Calculated properties

## cubic La3TmCu28O48 [Fm-3], element: Tm
r2SCAN+U, harmonic results
square root of the one-axis MSD of thulium atoms at 298 K calculated with r²SCAN+U: 0.077 Å